Calculated properties

Q: What does r2SCAN meta-GGA give for hexagonal SrRu3B2 in P6/mmm, No. 191?
A: The density is 8.36 g/cm³, the cohesive energy is 5.71 eV/atom and the states at Fermi level is 0.64 per eV per atom.

Q: What does r²SCAN+rVV10 give for tetragonal RbSc2Cl2F5 in I4/mmm, No. 139?
A: The density is 2.98 g/cm³, the energy above competing phases is 142 meV/atom and the cohesive energy is 5.16 eV/atom.

Task: estimate the r²SCAN+D4 result for monoclinic Lu2Ag2OSe3 in P2_1, No. 4.
Answer: volume 20.9 Å³/atom

Task: estimate the r2SCAN meta-GGA result for Sr2ScAlO5 in Ima2.
Answer: net moment 0.00 μB/atom

Task: estimate the r²SCAN+U result for orthorhombic KDy2NiO5 in Pnma, No. 62.
Answer: energy of formation -2.76 eV/atom

Task: estimate the r2SCAN meta-GGA result for trigonal YReOs in P3m1, No. 156.
Answer: volume 18.2 Å³/atom

Q: What does r²SCAN+U+rVV10 give for monoclinic CsW2Mo2Cl13 in C2, No. 5?
A: The net moment is 0.00 μB/atom.

Task: estimate the r2SCAN meta-GGA result for trigonal Li3BeZn2As3 in P3m1, No. 156.
Answer: energy of formation -0.58 eV/atom

Q: What does r²SCAN+U give for orthorhombic CsMnAlF6 in Imma, No. 74?
A: The net moment is 0.00 μB/atom.

Task: estimate the r2SCAN meta-GGA result for rhombohedral Cs2RbAg3P2 in R-3m, No. 166.
Answer: calculated band gap 1.79 eV

Task: estimate the HSEsol result for cubic NaMgP in P-43m, No. 215.
Answer: net moment 0.00 μB/atom

Q: What does DFT (PBE) give for orthorhombic NdMn2SiC in Cmcm, No. 63 (remark: 4f moments left out)?
A: The net moment is 0.56 μB/atom.

Q: What does HSE06 hybrid DFT give for orthorhombic AgInS2 (silver indium disulfide) in Pna2_1, No. 33?
A: The calculated band gap is 1.67 eV.
In the lab, it shows a band gap of 1.96 eV (orthorhombic, single crystal).

Task: estimate the HSE06 hybrid DFT result for triclinic TlLu6Sc5O18 in P1, No. 1.
Answer: net moment 0.00 μB/atom

Q: What does r2SCAN meta-GGA give for tetragonal BeZrN2 in I-42d, No. 122?
A: The density is 4.68 g/cm³, the energy above competing phases is 315 meV/atom and the cohesive energy is 6.01 eV/atom.

Q: What does r2SCAN meta-GGA give for orthorhombic Li2CoTe2 in Pmma, No. 51?
A: The largest atomic moment is 2.20 μB, the magnetisation is 0.00 T and the lead of parallel spins over the best other order is -80 meV per magnetic atom.